monoclinic O2Zr [P21/c, #14], point defect Sr_Zr, total magnetic moment 0 μB for q = 0 and 1 μB for q = -1, metastable configuration at q = -1 by HISS (remark: one charge is never the lowest (negative U); one vibration describes it poorly; from an extrapolated curve; such values missed their lab check) -> Huang–Rhys factor in charge state 0, starting from the geometry of charge state -1 49
monoclinic HfO2, nearest-neighbor Mg_Hf–V_O pair, 3-coordinate O site, mean O–Hf bond length 2.08 Å, spin-only moments 0 μB (charge +2) and 1 μB (charge +1) by DD-r2SCAN (remark: one charge is never the lowest (negative U); one vibration describes it poorly; from an extrapolated curve; such values missed their lab check) -> Huang–Rhys factor in charge state +2, starting from the geometry of charge state +1 37
wurtzite BeO [P63mc, #186], point defect V_O, M_tot = 0 μ_B at q = -2, M_tot = 1 μ_B at q = -3 by DFT-r2SCAN (remark: a lower electronic state was found; one charge is never the lowest (negative U); one vibration describes it poorly; such values missed their lab check) -> Huang–Rhys factor in charge state -2, starting from the geometry of charge state -3 27, ħΩ (charge -2, -2/-3 configuration coordinate) 77 meV, Huang–Rhys factor in charge state -3, starting from the geometry of charge state -2 22, ħΩ (charge -3, -2/-3 configuration coordinate) 52 meV, emission linewidth at 0 K for hole capture by the -3 charge state 0.70 eV
HfO4Zr [Pc, #7], point defect O_i, total magnetic moment 0 μB for q = +2 and 1 μB for q = +1, metastable configuration at q = +2 by DD-r2SCAN (remark: one charge is never the lowest (negative U); one vibration describes it poorly; from an extrapolated curve; such values missed their lab check) -> Huang–Rhys factor in charge state +2, starting from the geometry of charge state +1 25
alpha-quartz SiO2 [P3221], S on O's site next to Zr on Si's site, net spin 0 μB at charge +2 and 1 μB at charge +1, in a metastable form at charge +2 by DFT-HSE06 (remark: it has rearranged away from the named sites; a lower electronic state was found; one vibration describes it poorly; such values missed their lab check) -> Huang–Rhys factor in charge state +2, starting from the geometry of charge state +1 49, ħΩ (charge +2, +2/+1 configuration coordinate) 40 meV, Huang–Rhys factor in charge state +1, starting from the geometry of charge state +2 160, ħΩ (charge +1, +2/+1 configuration coordinate) 20 meV, emission linewidth at 0 K for electron capture by the +2 charge state 0.77 eV
α-Al2O3, point defect F_O, M_tot = 1 μ_B at q = 0, M_tot = 0 μ_B at q = -1 by DFT-r2SCAN (remark: one charge is never the lowest (negative U); it has rearranged away from the named sites; one vibration describes it poorly; from an extrapolated curve; such values missed their lab check) -> Huang–Rhys factor in charge state -1, starting from the geometry of charge state 0 50
alpha-quartz GeO2 [P3121, #152], point defect H_i, M_tot = 1 μ_B at q = 0, M_tot = 0 μ_B at q = -1 by DD-r2SCAN (remark: one charge is never the lowest (negative U); one vibration describes it poorly; such values missed their lab check) -> Huang–Rhys factor in charge state 0, starting from the geometry of charge state -1 150, ħΩ (charge 0, 0/-1 configuration coordinate) 18 meV, Huang–Rhys factor in charge state -1, starting from the geometry of charge state 0 69, ħΩ (charge -1, 0/-1 configuration coordinate) 26 meV, emission linewidth at 0 K for hole capture by the -1 charge state 0.55 eV
zinc blende AsGa, point defect C_i, M_tot = 2 μ_B at q = 0, M_tot = 1 μ_B at q = -1 by DD-r2SCAN (remark: the spin is unsure; one vibration describes it poorly; such values missed their lab check) -> Huang–Rhys factor in charge state 0, starting from the geometry of charge state -1 44, ħΩ (charge 0, 0/-1 configuration coordinate) 8 meV, Huang–Rhys factor in charge state -1, starting from the geometry of charge state 0 29, ħΩ (charge -1, 0/-1 configuration coordinate) 15 meV, emission linewidth at 0 K for hole capture by the -1 charge state 0.14 eV
beta-N4Si3 [P63/m, #176], point defect C_Si, M_tot = 0 μ_B at q = -2, M_tot = 1 μ_B at q = -3 by DD-r2SCAN (remark: one charge is never the lowest (negative U); one vibration describes it poorly; such values missed their lab check) -> Huang–Rhys factor in charge state -2, starting from the geometry of charge state -3 28, ħΩ (charge -2, -2/-3 configuration coordinate) 60 meV, ħΩ (charge -3, -2/-3 configuration coordinate) 56 meV, emission linewidth at 0 K for hole capture by the -3 charge state 0.42 eV